Simulation summary

Al(CH3)3Cl adsorbed on the Al-terminated NiAl(100) surface by r2SCAN+rVV10//rev-vdW-DF2 (remark: the same calculation in rev-vdW-DF2 missed its lab check; a bond is so stretched that an adsorbate may be little more than its pieces; some starts fell apart, so it may be short-lived) => formation energy w.r.t. Al(s) + CH4(g) + HCl(g) + H2(g) -1.50 eV
Sb-doped InGaZnO4 (R3m, 4% of In sites, 4.9×10²⁰ cm⁻³), Ga/Zn layer-ordered crystal, periodic neutral dopants, pristine r2SCAN cell, no SOC by DFT (r2SCAN) (remark: not checked against measurements) => calculated average position of the impurity-derived gap band with respect to the valence band top 1.50 eV, calculated low-energy edge of the impurity band in the forbidden gap, measured from the VB top 1.28 eV, calculated high-energy edge of the impurity band in the forbidden gap, measured from the top of the valence band 1.56 eV, occupancy of the in-gap impurity band 100 %, Sb site-projected character of the impurity band (IB) within the bandgap 29 %, contribution from the neighbours of Sb to the impurity band in the band gap 49 %
non-crystalline In–Ga–Zn oxide with [In]:[Ga]:[Zn] = 2:3:1, Ga atom (neighbours O at 1.84, 1.89 and 1.90 Å; H at 1.62 Å; nearest metal Ga at 3.01 Å; 1.62 Å from the defect) at an O vacancy holding two H (charge +2; as one H on metal and a hydroxyl; the missing O was bonded to 1 In, 2 Ga and 1 Zn; nearest metals Ga at 1.8 Å, Ga at 2.3 Å, In at 2.4 Å, Zn at 2.8 Å and Ga at 3.4 Å) by LAK on r2SCAN geometries (remark: such values missed their lab check; a learned potential made the glass; the sign means little, as η is near 1) => ⁷¹Ga NMR quadrupolar coupling parameter C_Q 13.1 MHz, quadrupole asymmetry parameter η 0.88
an adatom of W on free-standing monolayer WSe2 (2H) under 2% biaxial compression by r2SCAN+rVV10 (remark: the same atoms are lower as another defect; not checked against measurements) => zero-charge defect formation energy, bcc tungsten metal reservoir 7.25 eV, E_form of the neutral defect, W-rich 7.25 eV, E_form of the neutral defect, Se-rich 8.83 eV
ZB AsGa, substitutional beryllium impurity at the gallium site adjacent to a substitutional oxygen impurity at the arsenic site, charge -1, spin 1/2, about Cs symmetry, nucleus: As with 4 Ga at 2.46 Å, 6.21 Å from the atom with the most spin, mean of 2 alike by hybrid DFT (HSE06) (remark: this charge is never the stable one; the isotropic part lacks core polarization; in a test radical the isotropic part was over 25% off the all-electron value) => Fermi contact hyperfine constant of ⁷⁵As 57.9 MHz, ⁷⁵As dipolar hyperfine coupling A_dip (A∥ = A_iso + 2A_dip) 5.29 MHz
α-cristobalite SiO2 (101) with silanol number αOH = 4.9 nm⁻² (single silanols), C atom (in C12H31GaN3; bonded to 2 H, N and C; C-N 1.47 Å, C-C 1.52 Å; one of 4 alike) of reacted Ga(NEt2)3 (turned into C12H31GaN3 (with H from the slab, on O)), adsorbate coverage of 0.61 per nm² by PBEsol ΔSCF on r2SCAN+rVV10 geometries (remark: not checked against measurements; other products may be lower) => core-level C 1s binding-energy shift (relative to C bonded to 2 H, N and C in gaseous Ga(NEt2)3) 0.12 eV
gaseous FeO(OH), name: hydroxooxoiron by binary-encounter-Bethe (BEB) theory on G0W0 levels//ωB97X-D3(BJ) (remark: not checked against measurements; a ground state's spin is unsure) => σ_ion (total, electron impact, 12 eV) 0.172 Å², σ_ion (total, electron impact, 15 eV) 0.983 Å², σ_ion (total, electron impact, 20 eV) 2.41 Å², σ_ion (total, electron impact, 30 eV) 4.45 Å², σ_ion (total, electron impact, 50 eV) 6.46 Å², σ_ion (total, electron impact, 70 eV) 7.17 Å²
c-Si, substitutional boron adjacent to substitutional selenium, charge 0, spin 1/2, about Cs symmetry, nucleus: Si with 4 Si at 2.36 Å, 5.85 Å from the atom with the most spin, mean of 4 alike by hybrid DFT (HSE06) (remark: probably depends on the cell's size; the isotropic part lacks core polarization) => weakest principal silicon-29 hyperfine coupling -14.5 MHz, middle principal silicon-29 HFC value by magnitude -14.6 MHz, ²⁹Si principal hyperfine coupling constant of largest magnitude -15.7 MHz
bixbyite In2O3, substitutional hafnium impurity at the indium site adjacent to a native oxygen interstitial, charge 0, spin 1/2, on the In site with 6 O at a mean 2.19 Å, about C1 symmetry, nucleus: In with 6 O at 2.13 to 2.27 Å, 3.11 Å from the atom with the most spin by PBEsol on HSE06 geometries (remark: this charge is never the stable one; the isotropic part lacks core polarization) => isotropic part of the ¹¹⁵In hyperfine interaction -49.3 MHz, axial component of the ¹¹⁵In hyperfine tensor, (A∥ − a_iso)/2 -1.10 MHz
Al5Mo (R-3c, no. 167), interstitial oxygen adjacent to an aluminum vacancy, vacancy on the 12c Al site, in a hole beside the vacant site by r2SCAN + defect scattering theory (remark: not checked against measurements) => Δρ0,avg/c in the dilute limit 27.5 μΩ cm per at.%, Δρ0,a/c in the dilute limit 30.7 μΩ cm per at.%, c-axis residual resistivity per atomic percent in the dilute limit 21.3 μΩ cm per at.%
Rh (Fm-3m), cleavage through a sheet of W on Rh sites in the (111) plane, 4.0 W per nm² or 1 per 4 primitive cells of the plane, neutral cell, cut between atomic planes 2.19 Å apart by DFT (r2SCAN) (remark: r2SCAN probably overstates the clean faces' magnetism) => rigid decohesion energy at an opening of 0.25 Å 0.478 J/m², rigid decohesion energy at an opening of 0.45 Å 1.189 J/m², rigid decohesion energy at an opening of 0.65 Å 1.929 J/m², rigid decohesion energy at an opening of 0.9 Å 2.753 J/m², rigid decohesion energy at an opening of 1.4 Å 3.908 J/m², rigid decohesion energy at an opening of 2.2 Å 4.728 J/m²
shorted Hf0.5Zr0.5O2-based FeCAP (Pca21 phase, (111) orientation) with Pt(111) electrodes, 6 cation planes thick, ordered alloy, fcc Pt strained to fit the film, abrupt single-domain model, polarization counted from cubic fluorite, with 1 O removed for each outermost cation at its top interface, polarized away from the top interface by PBEsol on r2SCAN+rVV10 geometries (remark: not checked against measurements; an electrode reconstructed in the reference capacitor) => top-contact Schottky barrier for electrons minus that of the stoichiometric contact -0.68 eV
a-In-Ga-O (cation ratio In:Ga = 3:1), Ga atom (bonded to 5 O at 1.87 to 2.04 Å), pristine structure from quench run 7 by DFT (r2SCAN) (remark: such values missed their lab check; a learned potential made the glass) => ⁷¹Ga NMR quadrupolar coupling parameter C_Q 21.3 MHz, quadrupole asymmetry parameter η 0.47
a-Ga-Zn-O (cation ratio Ga:Zn = 2:1), Ga atom (with a share of the trapped electrons; neighbours O at 1.85, 1.89 and 1.91 Å; nearest metal Ga at 2.44 Å; 1.5 Å from the defect) at an O vacancy (charge 0; the missing O was bonded to 2 Ga and 1 Zn; nearest metals Ga at 1.2 Å, Ga at 1.5 Å, Zn at 2.7 Å, Ga at 3.5 Å and Zn at 3.6 Å) by LAK ΔSCF on r2SCAN geometries (remark: not checked against measurements; a learned potential made the glass; includes a lasting rearrangement of the glass) => ΔEB(Ga 2p) with respect to the pristine-film Ga average -0.30 eV
rock-salt MgO, substitutional fluorine impurity at the oxygen site adjacent to a substitutional titanium impurity at the magnesium site, charge 0, spin 3/2, about Cs symmetry, nucleus: O with 6 Mg at 2.10 to 2.13 Å, 3.58 Å from the atom with the most spin, mean of 2 alike by PBEsol on HSE06 geometries => Fermi contact hyperfine coupling a_iso of ¹⁷O -8.88 MHz, anisotropic ¹⁷O hyperfine coupling constant b (A∥ = a + 2b) -0.43 MHz, electric quadrupole interaction constant eQV_zz/h of O-17 0.40 MHz, net unpaired spin inside the atomic Voronoi polyhedron 0.013 electrons
monolayer of MoS2, one impact of a neutral 50 eV Ar atom, incident at 75° from the normal, on a line that passes 1.18 Å from S at the top and 0.63 Å from S at the top, slab at 0 K, depths below the host's highest atom, negative above it by r2SCAN molecular dynamics (remark: one trajectory, not a mean) => projectile nearest-neighbour distance after 122 fs 3.97 angstrom